Simulation summary

Cd3AgZn4 [Im-3m] / PET-OMat-S (machine-learned potential) / ΔE_mix vs. Pm-3m AgZn and Pm-3m CdZn: 19.72 meV atom⁻¹
Cd-Ag-Zn compound Cd3Ag5Zn8 [Pm-3m] / PBEsol (remark: doubtful: the cell and its end members may not have kept one structure) / ΔE_mix vs. Pm-3m AgZn and Pm-3m CdZn: -11.90 meV atom⁻¹